3C-carborundum (No. 216), Sn substituting for C, BTE-RTA at 300 K, neutral defect density of 1e20 cm^-3 by r²SCAN + T-matrix and Boltzmann transport (remark: this method missed its lab check; may not be converged in the phonon mesh) => phonon frequency (below which 50% of the heat is carried) 2.1 THz, phonon mean free path (below which 50% of the heat is carried) 1400 nm